Task: estimate the DFT (PBEsol) result for Si substituting for N in H6NC2OCl (P21/m) (1 in 4) (remark: doubtful: it includes the strain energy of another functional's geometry).
Answer: ΔE_sub 3.46 eV

Task: estimate the r2SCAN meta-GGA result for SnHg3Se4 (Pmn2_1, no. 31).
Answer: calculated minimum vertical band gap 0.898 eV